compound	system	theory	remark	excess potential energy ΔE_pot over the pristine lattice at the trajectory's highest-energy snapshot [eV]
indium gallium zinc oxide	O primary knock-on atom (PKA), layered Ga/Zn-ordered structure (b < a < c), PKA bonded to 2 Ga and 2 Zn, 182-atom supercell, 0 K, recoil about 3° off a bond axis, directed away from that neighbour, 62° from aiming at any bonded neighbour, 102° from the c axis, passing 1.0 Å from the O atom 4.2 Å ahead, one trajectory after a 15.7 eV recoil	HSE06 on r2SCAN geometries	not checked against measurements; may be off, as a trajectory didn't conserve energy well; may depend on the k-points and the cell's size	11.95